formula; space group; system; theory; density of states within about 0.4 eV of the Fermi energy [states/eV per atom]; spin polarization P close to the Fermi level [%]; total spin moment ms of the cell [Bohr magnetons]; largest on-site spin moment [Bohr magnetons]
TaMnSi; P31m, trigonal; substitutional Ga impurity at the Si site (Ga_Si) (next to 6 Mn and 3 Ta), 1-in-9 replacement; revPBE; 0.669; 14.12; 4.769; 1.007